Calculated properties

* Mn substituting for Al at the Σ5 (310)[001] symmetric tilt grain boundary in θ-CuAl2, 2.2 solute atoms per nm²: PBEsol + Landauer transport (remark: the same calculation in r2SCAN missed its lab check on pure metals' clean boundaries; may include another fault beside the boundary; what a magnetic solute adds depends strongly on the functional; may not be converged) excess specific resistance relative to the clean boundary 0.2 fΩ m², resistance–area product (RA) 0.647 fΩ m², mean reflection coefficient for electrons 38.2 %, Landauer conductance divided by cross-sectional area 0.5907 ×10¹⁵ S/m²
* diffusion of subsurface F toward the Al/Ru-terminated RuAl(110) surface, the most weakly bound atom of an adsorbed layer of 5.3 F atoms/nm² (4 per cell), with the others left on the surface, from its most stable site up to 2.15 Å deep to that on the surface: r2SCAN+rVV10 + harmonic transition-state theory on rescaled rev-vdW-DF2 geometries and vibrations (remark: not checked against measurements; the slab may have a lower magnetic state; almost no barrier, so only a formal rate) log₁₀ rate constant (s⁻¹) at 200 °C 13.0, log₁₀ rate constant (s⁻¹) at 300 °C 13.1, log₁₀ rate constant (s⁻¹) at 400 °C 13.1
* trigonal Cu2Al3 [P-3m1], freestanding (0001) thin film (t = 0.5 nm), 5 atomic layers, both faces Al-terminated and cut 0.95 Å above the next Cu layer: PBEsol on rescaled r2SCAN geometries (remark: not checked against measurements) E − E_bulk per atom at 0 K 0.472 eV per atom, excess energy normalized by the nominal surface area at 0 K 1.30 J/m^2
* rearranged form of amorphous HfO2 with F, then modified (O replaced by 2 F: 3.3 per nm²), recoil ejection of HfF from the surface, kick along the outward normal to the group HfF as a whole, which has 6 Hf-F bonds to the surface and whose Hf lies 1.82 Å below the highest atom, 1.19 nm² cell at 0 K, one trajectory after a recoil of 15.9 eV, the departing fragment being the kicked atoms with any ligands that hung on them, less any that have broken away: r2SCAN molecular dynamics (remark: may be off, as the trajectory didn't conserve energy well; a learned potential made the glass) Δz(t = 14.51 fs) of the outgoing fragment 0.56 Å, Δz(t = 26.91 fs) of the outgoing fragment 1.00 Å, Δz(t = 43.34 fs) of the outgoing fragment 1.50 Å, Δz(t = 65.4 fs) of the outgoing fragment 2.03 Å, Δz(t = 89.78 fs) of the outgoing fragment 2.53 Å, Δz(t = 115.8 fs) of the outgoing fragment 3.02 Å
* bilayer of GaSe-type GaInS2 (S-Ga-In-S from the bottom) on PtSe2 sliding from AbC AbbA to AbC BccB stacking, sites lettered from the bottom, anions in capitals, strained to a common lattice: optB86b-vdW (remark: not checked against measurements) a-axis lattice constant 3.717 Å, change in electrostatic potential difference across the slab (vacuum above minus vacuum below) -83.8 mV, out-of-plane 2D switchable polarisation (magnitude of ΔPz/2) 0.371 pC/m
* α-cristobalite SiO2(101) surface with 4.9 single silanol groups/nm², reaction O-GaEt2* + H2O2 → O-GaEt(OOH)* + C2H6 (co-reactant's ligand exchange; following O-H* + GaEt3 → O-GaEt2* + C2H6; the grafted Ga is bonded to one O and one OH of the surface), 1.63 nm² cell: transition-state theory on HSE06-D3(BJ)//r2SCAN+rVV10 with a ωB97M-V cluster correction (remark: r2SCAN+rVV10 missed its lab check on barriers) base-10 log of the elementary-step rate constant, in s⁻¹, from the adsorbed initial state at 100 °C -3.0, base-10 log of the elementary-step rate constant, in s⁻¹, from the adsorbed initial state at 200 °C 0.2, base-10 log of the elementary-step rate constant, in s⁻¹, from the adsorbed initial state at 300 °C 2.4, base-10 log of the elementary-step rate constant, in s⁻¹, from the adsorbed initial state at 400 °C 3.8
* reaction SiHCl3* → SiHCl2* + Cl* on Si-terminated TaSi2(10-12) precovered with 7.9 CH3 per nm², 1.53 nm² cell: rev-vdW-DF2 (remark: this method missed its lab check on clean surfaces' barriers; the surface itself rearranges; the layer rearranges into a higher form than its reference, and a lower one may exist; an adsorbed state may be short-lived; the layer has a lower arrangement that the search missed; the barrier may be too high, as the path starts above the reactants' lowest state; the barrier may be too low, as DFT didn't follow the whole path) ETS − E(separately adsorbed products) 2.18 eV
* hafnon (HfSiO4), Pd-for-Si substitution (Pd_Si): G₀W₀@r2SCAN + r2SCAN relaxation energies (remark: less sure for a partly filled d or f shell; an unsure finite-size correction; the host's gap may be too narrow; not converged with the cell's size; not checked against measurements) (-3/-4) level relative to the valence band maximum 6.22 eV